Computed values

* α-cristobalite SiO2(101) with 4.9 single silanols per nm², reaction O-AlEt2* + H2O + H2O → O-AlEt(OH)* + C2H6 + H2O (co-reactant's ligand exchange; following O-H* + AlEt3 → O-AlEt2* + C2H6; the grafted Al is bonded to one O and one OH of the surface), 1.63 nm² cell: ωB97M-V//r2SCAN+rVV10 (remark: not checked against measurements) joint adsorption energy of the two molecules in the pre-reaction state, bound if negative -1.41 eV, E(separated products) − E(separated reactants) -1.86 eV, reaction energy from separated reactants to adsorbed products, before desorption -3.04 eV, energy cost of releasing both volatile products from the surface into the gas phase 1.18 eV
* dimer-reconstructed Si(100)-(2×1) surface with each dimer atom capped by one H, etch step (*O)2(*SiH)SiF + HF(g) + H2O(g) → (*O)2SiF2 + *SiH2 + H2O(g) (HF breaking the Si-Si dimer bond, with H2O as the proton's relay; O inserted in two of its back bonds), 1.18 nm² supercell: HSE06-D3(BJ)//r2SCAN+rVV10 (remark: not checked against measurements) ΔEco-ads of the two molecules prior to reaction (negative means binding) -0.73 eV, energy of reaction between the separated reactants and the separated products -1.78 eV, reaction energy from the separated reactants to the adsorbed products, before desorption -1.97 eV, desorption energy (E_des) of the gas-phase product 0.19 eV